Simulation summary

rVV10 run on monoclinic Sb4S5 [P21] finished: mean atomic volume = 29.1 Å³ per atom
PBEsol run on rhombohedral B2PSb [R3m] finished: mean atomic volume = 14.6 Å³ per atom
PET-OMat-S (machine-learned potential) run on tetragonal Ti3MnFe2 [P4/mmm], at 8 GPa finished: mean atomic volume = 12.5 Å³ per atom
HSE06 run on hexagonal Ti6HfAl [P-6m2] finished: mean atomic volume = 17.7 Å³ per atom